{"compound": "a-InGaZnO4", "system": "Ga atom (bonded to 4 O; 2.81 Å from the defect) at an O vacancy holding one H (charge -1; as H on metal; the missing O was bonded to 2 In, 1 Ga and 1 Zn; nearest metals In at 1.6 Å, In at 2.0 Å, Zn at 2.2 Å, Ga at 3.3 Å and Ga at 3.4 Å)", "method": "LAK on r²SCAN geometries", "remark": "such values missed their lab check; a learned potential made the glass; metals trap two of the electrons, and in HSE06 such forms are almost never as stable as charge +1", "quadrupole coupling C_Q of ⁷¹Ga [MHz]": 24.4}
{"compound": "bare, unpassivated (-111) surface of the monoclinic polymorph of HfO2", "system": "Hf atom (in C9H24HfN3; bonded to 3 N, and to 3 O of the surface) of the adsorbed product of the step Hf(NEtMe)4 → Hf(NEtMe)3* + NEtMe*, θ = 0.76 nm⁻²", "method": "r²SCAN ΔSCF on r²SCAN+rVV10 geometries", "remark": "not checked against measurements; the product may have lower forms; less sure for a transition metal in a compound", "core-level Hf 4f7/2 binding-energy shift (relative to Hf bonded to 4 N in gaseous Hf(NEtMe)4) [eV]": 1.04, "initial-state part of the Hf 4f7/2 shift (relative to Hf bonded to 4 N in gaseous Hf(NEtMe)4) [eV]": 1.94, "final-state (screening) part of the Hf 4f7/2 shift (relative to Hf bonded to 4 N in gaseous Hf(NEtMe)4) [eV]": -0.90}
{"compound": "pyridine adsorbed on α-cristobalite SiO2(101) with 4.9 F per nm²", "system": "not dissociated, surface concentration 0.61E14 cm-2", "method": "r²SCAN+rVV10", "shortest bond from adsorbate N to surface Si [Å]": 2.11}
{"compound": "polar orthorhombic (Pca21) ZrO2 with Ba on 3.12% of the cation sites and compensating vacancies on 1.56% of the O sites", "system": "(111) film, -1% biaxial strain, one Zr31BaO63 SQS, lowest-barrier unconstrained switching path found, 32 f.u.", "method": "r²SCAN+rVV10", "volume per cation site (at the transition state) [Å³]": 34.08, "calculated band gap (at the transition state) [eV]": 4.20}
{"compound": "gaseous W(NtBu)(NMe2)⁺", "system": "singlet, cation of: (tert-butylimido)(dimethylamido)tungsten", "method": "B2GP-PLYP-D3(BJ)//ωB97X-D3(BJ)", "remark": "a ground state's spin is unsure", "electronic energy of the triplet relative to the singlet [eV]": 0.22}
{"compound": "gaseous C4F10⁺", "system": "doublet, cation of: decafluorobutane", "method": "ωB97X-D3(BJ)", "zero-point energy [eV]": 1.448}
{"compound": "CH3NHCH* dissociation to CH3NHC* + H* at the (111) surface of copper", "method": "harmonic transition-state theory on r²SCAN+rVV10//rev-vdW-DF2", "remark": "the same calculation in rev-vdW-DF2 missed its lab check on barriers", "log10 of the forward rate constant in s⁻¹ (200 °C)": 7.3, "log10 of the forward rate constant in s⁻¹ (300 °C)": 8.2, "log10 of the forward rate constant in s⁻¹ (400 °C)": 8.9, "log10 of the backward rate constant in s⁻¹ (300 °C, per site at unit coverages)": 7.0}
{"compound": "CH3CC adsorbed on Ir(111)", "method": "optB88-vdW//rev-vdW-DF2", "remark": "the same calculation in rev-vdW-DF2 missed its lab check", "formation energy (against CH4(g) and H2(g)) [eV]": 2.88}
{"compound": "amorphous In-Ga-Zn oxide (In:Ga:Zn = 3:1:1)", "system": "In atom (with a share of the trapped electrons; neighbours O at 2.08, 2.14, 2.23 and 2.28 Å; nearest metal In at 2.76 Å; 2.11 Å from the defect) at an O vacancy holding one H (charge -1; as H on metal; the missing O was bonded to 2 In and 1 Zn; nearest metals In at 1.6 Å, In at 2.1 Å, In at 2.2 Å, Zn at 2.6 Å and Zn at 3.1 Å)", "method": "HSE06 ΔSCF on r²SCAN geometries", "remark": "not checked against measurements; a learned potential made the glass; it may ionize in a larger cell; metals trap two of the electrons, and in HSE06 such forms are almost never as stable as charge +1; without the cell's charged background, about 0.2 eV higher per unit of positive charge", "core-level In 3d binding-energy shift (relative to its element's mean in the defect-free film) [eV]": -0.44}
{"compound": "amorphous In-Ga-Zn oxide (In:Ga:Zn = 3:1:2)", "system": "In atom (bonded to 6 O; 3.65 Å from the defect) at an O vacancy holding two H (charge 0; as two H on metals; the missing O was bonded to 1 In, 1 Ga and 2 Zn; nearest metals Zn at 1.9 Å, Ga at 1.9 Å, Zn at 2.2 Å, In at 2.8 Å and Ga at 3.4 Å)", "method": "DFT (r2SCAN)", "remark": "such values missed their lab check, which had only other elements; a learned potential made the glass", "quadrupole coupling C_Q of ¹¹⁵In [MHz]": -289, "field-gradient asymmetry η": 0.84}
{"compound": "aqueous cleavage of the Si-O bond of SiH2(OH)-OSiH3 (a cluster model of hydrogen silsesquioxane) by acid hydrolysis with H3O⁺", "system": "explicit solvation by 3 further H2O, 1 mol dm⁻³ etchant, by an associative mechanism", "method": "ωB97M-V/SMD//B3LYP-D4", "remark": "this method missed its lab check; in ωB97M-V/SMD it lies below a neighboring minimum, so is no barrier from that side; probably too high, as the hydronium must stay beside the bond", "Gibbs energy of the first transition state relative to the separated reactants (Si-O forms and H transfer, 25 °C) [kJ/mol]": 78.8, "Gibbs energy of the second transition state relative to the separated reactants (Si-O breaks and H transfer, 25 °C) [kJ/mol]": 76.8}
{"compound": "SiFI3(ads) on NiSi(111) with Ni/Si termination", "method": "detailed balance with unit sticking on rev-vdW-DF2", "remark": "this method missed its lab check on binding energies", "log10 of the desorption rate constant in s⁻¹ (200 °C)": 10.3, "log10 of the desorption rate constant in s⁻¹ (300 °C)": 11.4, "log10 of the desorption rate constant in s⁻¹ (400 °C)": 12.2}
{"compound": "amorphous Si3N4 with 4.3 NH2 and 4.3 NH per nm²", "system": "Si atom (bonded to H and 3 Cl, and to N of the surface) of intact adsorbed SiHCl3, coverage 0.86 per nm²", "method": "r²SCAN+rVV10", "remark": "one small patch, and a learned potential made the glass; the surface is metastable, as it has a lower form", "bond length Si-H [Å]": 1.46, "shortest bond length Si-Cl [Å]": 2.08, "longest bond length Si-Cl [Å]": 2.21, "bond length Si-N (to the surface) [Å]": 2.06, "height above the adsorbate-free surface's top heavy atom [Å]": 0.1}
{"compound": "the gas-phase dissociative electron attachment e⁻ + InCl2Br → InClBr + Cl⁻", "method": "PBE0-D3(BJ)//ωB97X-D3(BJ)", "remark": "not checked against measurements", "thermochemical threshold energy at 0 K [eV]": 0.05}
{"compound": "Me-amd adsorbed on Al/Sc-terminated Al3Sc(111)", "system": "Me-amd: N,N'-dimethylacetamidinate", "method": "r²SCAN+rVV10//rev-vdW-DF2", "remark": "the same calculation in rev-vdW-DF2 missed its lab check", "formation energy (against CH4(g), NH3(g) and H2(g)) [eV]": 3.24}
{"compound": "V_O with 2 added F near the a-HfO2/a-InGaZn4O7 interface", "system": "distance from interface 1 into the amorphous InGaZn4O7: 2.7 Å", "method": "hybrid DFT (HSE06)", "remark": "one site in one model; includes a wider rearrangement of the stack; not checked against measurements", "binding energy (positive if bound) relative to 2 free F atoms (charge 0 before and after) [eV]": 9.66}
{"compound": "Lu-doped layered hexagonal Ga0.75Sc0.25N (16.7% of cation sites, layers held flat)", "system": "unstressed, disorder represented by a single Ga28Sc12Lu8N48 quasirandom cell", "method": "DFT (PBEsol)", "remark": "not checked against measurements", "energy relative to the wurtzite phase [meV per formula unit]": 135.7}
{"compound": "unsupported (-111) nanosheet comprising 5 cationic layers of m-Hf0.5Zr0.5O2 (P21/c)", "system": "alternating planes of hafnium and zirconium, uptake of 5 H2O per 44 Å² cell on each face", "method": "PBEsol on r²SCAN+rVV10 geometries", "remark": "not checked against measurements; some molecules are loosely bound and turn easily; sensitive to the arrangement of H", "magnitude of the difference between its faces' vacuum levels [eV]": 0.10}
{"compound": "amorphous mixed oxide of indium, gallium and zinc in the atomic proportions 4:1:1", "system": "O atom (bonded to 3 In and 1 Zn at 1.99 to 2.28 Å), defect-free, melt-quenched sample 3", "method": "LAK on r²SCAN geometries", "remark": "such values missed their lab check; a learned potential made the glass", "quadrupole coupling C_Q of ¹⁷O [MHz]": -0.92}
{"compound": "α-CaF2", "system": "Ru_Ca", "method": "hybrid DFT (HSE06)", "remark": "this charge state isn't settled", "distance from the Ru atom to its nearest neighbour, F (charge +1) [Å]": 2.05, "displacement of the Ru atom from the lattice site (charge +1) [Å]": 0.00, "distance from the Ru atom to its nearest neighbour, F (charge 0) [Å]": 2.36, "displacement of the Ru atom from the lattice site (charge 0) [Å]": 0.00, "distance from the Ru atom to its nearest neighbour, F (charge -1) [Å]": 2.09, "displacement of the Ru atom from the lattice site (charge -1) [Å]": 1.33}
{"compound": "an extra Cu atom in amorphous TaC", "system": "relaxed from the largest voids, mean over sites", "method": "DFT (r2SCAN)", "remark": "a learned potential made the glass", "Bader charge of Cu (at the easiest hop's saddle) [e]": 0.13, "Bader volume of Cu (at the easiest hop's saddle) [Å³]": 12.4, "magnetic moment of Cu (at the easiest hop's saddle) [μB]": 0.0, "distance from Cu to its nearest atom (at the easiest hop's saddle) [Å]": 2.01}
{"compound": "hexagonal Ti", "space_group": "P6_3/mmc", "system": "solute Co atoms", "method": "RPBE on r²SCAN geometries", "remark": "the same calculation in r2SCAN missed its lab check; this route is in doubt", "equilibrium activation energy of diffusion as an interstitial, from its most stable site [eV]": 0.83}
{"compound": "product complex (PC) for Pt(CH2CHCH2)2 + N2H4 → Pt(CH2CHCH2)(NH2NH) + CH3CHCH2 (protolysis, gas phase)", "system": "calculated as a singlet", "method": "ωB97X-D3(BJ)", "entropy at 298 K and 1 bar relative to the separated reactants [J/(mol K)]": -151.7, "total Hirshfeld charge on the first reactant's atoms [e]": 0.21}
{"compound": "tetragonal (P42/nmc) HfO2 with Y on 6.25% of the cation sites and Nb on 6.25% of the cation sites", "system": "stress-free, one quasi-random Hf28Y2Nb2O64 cell", "method": "hybrid DFT (HSE06)", "remark": "not checked against measurements; the tetragonal cell is distorted, and is tetragonal only on average", "shortest edge of the pseudocubic cell [Å]": 5.079, "middle edge of the pseudocubic cell [Å]": 5.092, "longest edge of the pseudocubic cell [Å]": 5.198}